Formula	Case	Theory	Remark	Binding energy offset of the nickel 2p3/2 photoemission peak from the substrate's own peak [eV]	Initial-state part of BE(Ni 2p3/2) − BE(substrate Ni 2p3/2) [eV]	Final-state contribution to the Ni 2p3/2 core-level shift relative to the substrate peak [eV]
clean NiSi(010) (Pnma setting, b the shortest axis)	surface Ni atom (bonded to H and 4 Si, and to Si of the adsorbate; 0.1 Å below the adsorbate-free surface's top heavy atom) beside reacted SiH2 (split into SiH (on Ni and Si) and H (on Ni)), coverage 0.89 per nm²	r2SCAN ΔSCF on r2SCAN+rVV10 geometries	its lab check passed, but had no case like this; the thin slab distorts; the surface is metastable, as it has a lower form; other products may be lower	-0.73	-0.67	-0.06